Calculated properties

HSE06 on r²SCAN geometries predicts that an O atom (neighbours Ga at 1.82 Å (which has 4 O), Ga at 1.85 Å (4 O), Zn at 2.05 Å (5 O); 2.32 Å from the defect) at interstitial H (charge 0; as H on metal; nearest metals Zn at 1.7 Å, Ga at 2.1 Å, Ga at 2.6 Å, Ga at 2.7 Å and Ga at 3.1 Å) in a-In–Ga–Zn–O with cation ratio In:Ga:Zn = 1:4:1 (remark: a learned potential made the glass; this form is never the stable one in HSE06) has an isotropic ¹⁷O hyperfine constant a_iso of -39.0 MHz, a principal value of A(¹⁷O) with the smallest magnitude of -23.5 MHz, a ¹⁷O hyperfine tensor eigenvalue of second-largest magnitude of -23.6 MHz and a principal ¹⁷O hyperfine coupling constant of largest magnitude of -69.8 MHz.

r²SCAN predicts that an O atom (neighbours Ga at 1.81 Å (which has 3 O), Zn at 1.96 Å (4 O), In at 2.20 Å (5 O); 1.99 Å from the defect) at an O vacancy (charge +1; the missing O was bonded to 3 Ga; nearest metals Ga at 1.8 Å, Ga at 2.0 Å, Ga at 2.4 Å, Ga at 2.8 Å and Zn at 3.4 Å) in a-InGaZnO4 model prepared by cooling at 3 K/ps (remark: not checked against measurements; a learned potential made the glass; this form is never the stable one in HSE06) has an isotropic ¹⁷O hyperfine constant a_iso of -29.3 MHz, a principal value of A(¹⁷O) with the smallest magnitude of -13.5 MHz, a ¹⁷O hyperfine tensor eigenvalue of second-largest magnitude of -14.2 MHz and a principal ¹⁷O hyperfine coupling constant of largest magnitude of -60.2 MHz.

LAK on r²SCAN geometries gives an O atom (neighbours Ga at 1.83 Å (which has 4 O), Ga at 1.91 Å (3 O), Ga at 1.92 Å (4 O); 2.87 Å from the defect) at an O vacancy (charge +1; the missing O was bonded to 2 Ga and 1 Zn; nearest metals Ga at 1.6 Å, Zn at 2.6 Å, Ga at 2.7 Å, Ga at 2.9 Å and Ga at 3.1 Å) in a-In–Ga–Zn–O with cation ratio In:Ga:Zn = 1:2:1 (remark: not checked against measurements; a learned potential made the glass; this form is never the stable one in HSE06) an isotropic ¹⁷O hyperfine constant a_iso of -83.0 MHz, a principal value of A(¹⁷O) with the smallest magnitude of -73.0 MHz, a ¹⁷O hyperfine tensor eigenvalue of second-largest magnitude of -73.0 MHz and a principal ¹⁷O hyperfine coupling constant of largest magnitude of -101 MHz.

r²SCAN predicts that an O atom (neighbours Ga at 1.81 Å (which has 4 O), Zn at 1.93 Å (3 O), Zn at 2.00 Å (5 O); 2.7 Å from the defect) at interstitial H (charge 0; as H on metal; nearest metals Zn at 1.6 Å, Zn at 1.7 Å, Zn at 2.6 Å, Zn at 2.7 Å and Ga at 3.3 Å) in amorphous oxide of Ga and Zn in the atomic ratio 1:5 (remark: a learned potential made the glass; the structure isn't a minimum in HSE06; this form is never the stable one in HSE06) has an isotropic ¹⁷O hyperfine constant a_iso of -15.2 MHz, a principal value of A(¹⁷O) with the smallest magnitude of 0.7 MHz, a ¹⁷O hyperfine tensor eigenvalue of second-largest magnitude of 0.9 MHz and a principal ¹⁷O hyperfine coupling constant of largest magnitude of -47.1 MHz.

r²SCAN predicts that an O atom (neighbours Zn at 1.94 Å (which has 3 O), Ga at 1.95 Å (5 O), Zn at 2.01 Å (4 O), Zn at 2.14 Å (3 O); 1.97 Å from the defect) at an O vacancy holding one H (charge 0; as H on metal; the missing O was bonded to 1 Ga and 3 Zn; nearest metals Zn at 1.7 Å, Zn at 2.0 Å, Ga at 2.2 Å, Zn at 2.3 Å and Ga at 3.3 Å) in amorphous oxide of Ga and Zn in the atomic ratio 1:1 (remark: not checked against measurements; a learned potential made the glass; this form is never the stable one in HSE06) has an isotropic ¹⁷O hyperfine constant a_iso of -79.0 MHz, a principal value of A(¹⁷O) with the smallest magnitude of -64.0 MHz, a ¹⁷O hyperfine tensor eigenvalue of second-largest magnitude of -64.0 MHz and a principal ¹⁷O hyperfine coupling constant of largest magnitude of -107 MHz.

LAK on r²SCAN geometries predicts that an O atom (neighbours Zn at 1.85 Å (which has 3 O), Ga at 1.88 Å (4 O), In at 2.27 Å (6 O); 3.18 Å from the defect) at an O vacancy (charge +1; the missing O was bonded to 1 In, 1 Ga and 2 Zn; nearest metals In at 1.6 Å, Zn at 2.3 Å, Zn at 2.5 Å, Ga at 2.7 Å and Zn at 3.5 Å) in amorphous In-Ga-Zn oxide (In:Ga:Zn = 1:1:2) (remark: not checked against measurements; a learned potential made the glass; this form is never the stable one in HSE06) has an isotropic ¹⁷O hyperfine constant a_iso of -19.9 MHz, a principal value of A(¹⁷O) with the smallest magnitude of -6.7 MHz, a ¹⁷O hyperfine tensor eigenvalue of second-largest magnitude of -7.1 MHz and a principal ¹⁷O hyperfine coupling constant of largest magnitude of -46.0 MHz.

HSE06 on r²SCAN geometries gives an O atom (neighbours Zn at 1.95 Å (which has 4 O), Zn at 1.99 Å (5 O), Zn at 2.05 Å (4 O), In at 2.31 Å (5 O); H at 2.22 Å; 2.22 Å from the defect) at interstitial H (charge 0; as H on metal; nearest metals Zn at 1.8 Å, Zn at 2.0 Å, In at 2.3 Å, In at 3.0 Å and Zn at 3.1 Å) in amorphous oxide of In and Zn in the atomic ratio 1:3 (remark: a learned potential made the glass; the structure isn't a minimum in HSE06; this form is never the stable one in HSE06) an isotropic ¹⁷O hyperfine constant a_iso of -45.0 MHz, a principal value of A(¹⁷O) with the smallest magnitude of -17.0 MHz, a ¹⁷O hyperfine tensor eigenvalue of second-largest magnitude of -18.0 MHz and a principal ¹⁷O hyperfine coupling constant of largest magnitude of -99.0 MHz.

LAK on r²SCAN geometries predicts that an O atom (neighbours Ga at 1.81 Å (which has 4 O), Ga at 1.87 Å (5 O), Ga at 2.01 Å (5 O); 2.74 Å from the defect) at an O vacancy holding one H (charge 0; as H on metal; the missing O was bonded to 2 Ga; nearest metals Ga at 1.2 Å, Ga at 2.2 Å, Ga at 3.2 Å, Ga at 3.5 Å and Ga at 3.5 Å) in Ga2O3 with an amorphous structure (remark: not checked against measurements; a learned potential made the glass; this form is never the stable one in HSE06) has an isotropic ¹⁷O hyperfine constant a_iso of -34.0 MHz, a principal value of A(¹⁷O) with the smallest magnitude of -27.3 MHz, a ¹⁷O hyperfine tensor eigenvalue of second-largest magnitude of -27.8 MHz and a principal ¹⁷O hyperfine coupling constant of largest magnitude of -47.0 MHz.